Simulation summary

Mn3B4 (Immm), at 8 GPa | PBEsol+DMFT | calculated band-gap energy 0.00 eV [measured: Mn3B4 (Immm) at ambient pressure: band gap 0 eV (metallic, no gap)]
MgCd3Hf4N8 (C2) | revTPSS | calculated band-gap energy 1.57 eV
AgCuPt6Fe2 (Cm) | EAM (force field) | polycrystalline shear modulus in the Voigt-Reuss-Hill approximation 60.58 GPa | isotropic Young's modulus in the Voigt–Reuss–Hill (VRH) scheme 166.9 GPa | Poisson's ratio from the Hill-averaged bulk and shear moduli 0.377 | isotropic aggregate VP 4.189 km/s | shear sound speed (polycrystalline) 1.860 km/s | θD from elastic constants 260.6 K
AuNiF6 (P3) | r2SCAN+rVV10 | volume 12.1 Å^3/atom
IrFeCaGe2 (I-4m2) | LDA | heat of formation -0.56 eV/atom
La2O3 (Pnma), -1% biaxial strain in the (100) plane | PET-OMat-S+D3(BJ) (machine-learned potential) | total energy per atom referenced to zero strain 1.843 meV/atom | average in-plane normal stress (+ tensile, − compressive) -1.950 GPa
RuMnSi4 (P4/mmm) | PBEsol | density 5.532 g/cm3 | average distance from each atom to its closest neighbor 2.367 angstrom | length of lattice vector a 2.795 angstrom | lattice constant c 10.31 angstrom | average Ru-site bond length (8 nearest neighbors) 2.479 angstrom
AlPt2SrGe (P4/nmm) | r2SCAN+SOC | heat of formation -0.94 eV/atom
ordered In0.4Ga0.6Sb (Cm) | vdW-DF2 | heat of formation -0.15 eV/atom
SnCoAg2S4 (I-4), +0.5% biaxial strain in the (001) plane | HSEsol | calculated band-gap energy 1.79 eV
double perovskite TaLa2NaO6, +2.4% biaxial strain in the (100) plane | mTASK (remark: doubtful) | harmonic mean of the directional hole effective masses 3.572 mₑ
Hg2Ge2PAs3 (C2) | LDA (remark: doubtful: it includes the strain energy of another functional's geometry) | heat of formation -0.03 eV/atom
C14H14I6Sn (Cc) | PBEsol | harmonic mean of the directional hole effective masses 0.784 mₑ
CsPH (P1) | PBEsol | CBM effective mass 0.53 mₑ
C3H3BrN2Se3 (P21/m) | LDA (remark: doubtful: it includes the strain energy of another functional's geometry) | heat of formation 0.18 eV/atom
Mn6BGe2 (P-62m), +1.5% uniaxial strain along [11-20], other dimensions held | PBEsol | average DOS within approximately ±0.2 eV of the Fermi level 0.724 states/eV per atom | DOS spin polarization near EF 67.27 % | maximum atom-resolved spin moment 2.442 μB | total energy per atom referenced to zero strain 2.019 meV/atom | uniaxial stress (tension positive) 4.472 GPa
Al5AgTi4 (P4/mmm) | r2SCAN | heat of formation -0.38 eV/atom
In2Pu (P6/mmm) | HSE06 (remark: not the ground state; doubtful: it relaxed to a cell whose proportions differ from the given one's by over 8%) | volume 26.1 Å^3/atom
SnAg3Pt4 (I4/mmm), -1.2% biaxial strain in the (110) plane | r2SCAN | volume 16.3 Å^3/atom
CaAl2 (R-3m) | SCAN | calculated band-gap energy 0.00 eV
CrCsS2 (Immm), spins alternating (100) planes | r2SCAN | magnetic moment per atom 0.00 μB per atom
MoNbSi2C4 (P3m1) | PBEsol | average DOS within approximately ±0.2 eV of the Fermi level 0.464 states/eV per atom | polycrystalline shear modulus in the Voigt-Reuss-Hill approximation 80.07 GPa | isotropic Young's modulus in the Voigt–Reuss–Hill (VRH) scheme 213.2 GPa | stiffness matrix element C11 361.2 GPa | stiffness matrix element C12 129.2 GPa | stiffness matrix element C13 129.3 GPa
Sn4AuK3 (Pmmn) | M06-SX | calculated band-gap energy 0.99 eV
CoC6N6H3 (P-31m) | PBEsol (remark: doubtful) | CBM effective mass 2.39 mₑ